We ran rev-vdW-DF2 on substitutional Pd at a site 4.2 Å below the Ru(0001) surface and found that its height of the palladium atom over the uppermost atoms of the pristine surface is -4.20 Å, its Pd displacement from the ideal lattice site is 0.01 Å, its Pd–Ru NN distance is 2.68 Å, its Bader charge on Pd is -0.28 e and its maximum atomic displacement d_max in the host is 0.03 Å.